First-principles data

SrCoAsO6 in P312, trigonal
functional: r2SCAN+U and HSE06
maximum polar LO phonon wavenumber: 723 cm^-1

CsNa3P4O12·4H2O in Imm2
functional: r2SCAN
maximum polar LO phonon wavenumber: 3672 cm^-1

SrMg2Al2N4 in Cm
functional: r2SCAN
maximum polar LO phonon wavenumber: 815 cm^-1

NiMnTi2O6 in R3, rhombohedral
functional: r2SCAN+U and HSE06
maximum polar LO phonon wavenumber: 773 cm^-1

Ni(NO3)2 (nickel dinitrate) in Pa-3, cubic
functional: r2SCAN+U and HSE06
maximum polar LO phonon wavenumber: 1483 cm^-1

SrLaTa2O3N3 in P1, triclinic
functional: r2SCAN
maximum polar LO phonon wavenumber: 964 cm^-1

C4H6CuN8 in P21/c
functional: r2SCAN+rVV10 and HSE06
maximum polar LO phonon wavenumber: 3483 cm^-1

SrBi2Al2O7 in R32
functional: r2SCAN
maximum polar LO phonon wavenumber: 948 cm^-1